Calculated properties

## bare Mo(110) surface against a hydroxylated ZrO2(-111) surface of the monoclinic phase, with 4.5 bridging OH per nm², initial uptake of MoCl5 with no inhibitor, at 10 Pa precursor
transition-state theory on optB88-vdW//r2SCAN+rVV10 (no better than guessing on published processes) results
remark: r2SCAN+rVV10 missed its lab check on sticking probabilities; first steps on ideal surfaces, not a film's selectivity; this approach missed its lab check on selectivity; uptake on Mo(110) may be too high; uptake on ZrO2 may be too high
orders of magnitude by which uptake on Mo(110) is faster than on ZrO2 at 250 °C: 0.0
orders of magnitude by which uptake on Mo(110) is faster than on ZrO2 at 400 °C: 0.0
orders of magnitude by which uptake on Mo(110) is faster than on ZrO2 at 550 °C: 0.0